{"formula": "clean Cu2O(111) slab", "case": "F atom (in C2F3O2; bonded to C; one of 3 alike) of reacted CF3COOH (split into C2F3O2 (on Cu) and H (on O)), adsorbate coverage of 0.81 per nm²", "xc": "r²SCAN+rVV10", "remark": "another termination may be more stable; the surface is metastable, as it has a lower form; includes a rearrangement of the slab; other products may be lower", "r(F-C) [Å]": 1.34, "height relative to the topmost heavy atom of the surface before adsorption [Å]": 3.8}